Simulation summary

r2SCAN+rVV10 predicts that ZrBr4 adsorbed on α-cristobalite SiO2(101) with 4.9 single silanols per nm² (coverage 0.61 per nm², intact) has a shortest Zr-O bond length between adsorbate and surface of 2.33 angstrom, a min. d(H···Br), H-bond with surface O-H as the donor of 2.53 angstrom and a largest Br-Zr bond length change, adsorbed minus free molecule of 0.111 angstrom. r2SCAN+rVV10 predicts that Zr(NEtMe)4 adsorbed on bare β-Ga2O3(010) (molecular adsorption, coverage 0.49 nm⁻²) (remark: partly dissociated, with a bond stretched by over 18%; the surface is metastable, as it has a lower form; a bond of the surface opens) has a shortest Zr-O bond length between adsorbate and surface of 2.06 angstrom, a shortest N-Ga bond length between adsorbate and surface of 1.93 angstrom, a largest Zr-N bond length change, adsorbed minus free molecule of 0.512 angstrom, a largest C-N bond length change, adsorbed minus free molecule of 0.052 angstrom and a largest C-H bond length change, adsorbed minus free molecule of -0.020 angstrom. r2SCAN+rVV10 gives Zr(NMe2)4 adsorbed on hydroxylated wurtzite ZnO(10-10), with 3.0 terminal OH, 3.0 bridging OH and 3.0 H2O per nm² (molecular adsorption, coverage 0.75 nm⁻²) (remark: the gap nearly closes, so it's sensitive to the cell and method; at best metastable, as a reacted form is lower in r2SCAN+rVV10; a bond of the surface opens) a shortest Zr-O bond length between adsorbate and surface of 2.30 angstrom, a min. d(H···N), H-bond with surface O-H as the donor of 1.85 angstrom, a largest Zr-N bond length change, adsorbed minus free molecule of 0.085 angstrom, a largest C-N bond length change, adsorbed minus free molecule of 0.014 angstrom and a largest C-H bond length change, adsorbed minus free molecule of 0.011 angstrom. r2SCAN+rVV10 predicts that ZrCl4 adsorbed on amorphous Al2O3 with 7.2 F per nm² (coverage 0.90 per nm², intact) (remark: one small patch, and a learned potential made the glass; the surface is metastable, as it has a lower form; a bond of the surface opens) has a shortest Zr-O bond length between adsorbate and surface of 2.50 angstrom, a shortest Cl-Al bond length between adsorbate and surface of 2.29 angstrom, a shortest Zr-F bond length between adsorbate and surface of 2.14 angstrom and a largest Zr-Cl bond length change, adsorbed minus free molecule of 0.248 angstrom. r2SCAN+rVV10 predicts that Zr(NMe2)4 adsorbed on bare rutile TiO2(110) (coverage 0.87 per nm², intact) (remark: partly dissociated, with a bond stretched by over 18%; the gap nearly closes, so it's sensitive to the cell and method; at best metastable, as a reacted form is lower in r2SCAN+rVV10) has a shortest Zr-O bond length between adsorbate and surface of 2.20 angstrom, a shortest N-Ti bond length between adsorbate and surface of 2.09 angstrom, a largest Zr-N bond length change, adsorbed minus free molecule of 0.398 angstrom, a largest C-N bond length change, adsorbed minus free molecule of 0.037 angstrom and a largest C-H bond length change, adsorbed minus free molecule of -0.022 angstrom. r2SCAN+rVV10 gives ZrCl4 on GaN(0001) where each top Ga atom carries either OH (three in four) or H2O (one in four) (molecular adsorption, coverage 0.95 nm⁻²) (remark: partly dissociated, with a bond stretched by over 18%; the slab has an unscreened polarization field; the surface is metastable, as it has a lower form; at best metastable, as a reacted form is lower in r2SCAN+rVV10) a shortest Zr-O bond length between adsorbate and surface of 2.22 angstrom, a min. d(H···Cl), H-bond with surface O-H as the donor of 1.89 angstrom and a largest Zr-Cl bond length change, adsorbed minus free molecule of 0.446 angstrom. r2SCAN+rVV10 gives ZrCp(NMe2)3 adsorbed on hydroxylated hexagonal La2O3(0001), with 10.0 OH per nm² (molecular adsorption, coverage 0.83 nm⁻²) (remark: one of several forms of this termination; the surface is metastable, as it has a lower form) a shortest Zr-O bond length between adsorbate and surface of 2.25 angstrom, a min. d(H···N), H-bond with surface O-H as the donor of 1.77 angstrom, a largest Zr-C bond length change, adsorbed minus free molecule of 0.158 angstrom, a largest Zr-N bond length change, adsorbed minus free molecule of 0.108 angstrom and a largest Δd(C-C) on adsorption of -0.016 angstrom.